Computed values

Task: estimate the r2SCAN meta-GGA result for Mo2Ti3V4 (C2/m).
Answer: states at the Fermi level 1.08 per eV per atom

Task: estimate the r2SCAN meta-GGA result for InRhSn (I4/mmm).
Answer: states at the Fermi level 0.53 per eV per atom